Computed values

crystal, symmetry, functional, result
orthorhombic Ta₃Pt₂ intermetallic, Fmmm, OFR2, DOS near EF (about ±0.4 eV) 0.761 states/eV per atom
monoclinic Ti₂AsS₂, C2/m, HISS, DOS near EF (about ±0.4 eV) 0.474 states/eV per atom
tetragonal Sc₄Au₆CuAg intermetallic, I4mm, DFT-PBEsol, DOS near EF (about ±0.4 eV) 0.350 states/eV per atom; arithmetic mean of the Voigt and Reuss shear moduli 48.69 GPa; VRH Young's modulus 129.9 GPa; max. Γ phonon freq. (computed cell) 247.3 cm-1; Sc₂Au₃Ag–Sc₂Au₃Cu mixing energy (P4mm endmembers as reference) 5.248 meV per atom; Poisson's ratio (Voigt–Reuss–Hill average) 0.335
TiNb2N3, P63/mmc, HISS, DOS near EF (about ±0.4 eV) 0.262 states/eV per atom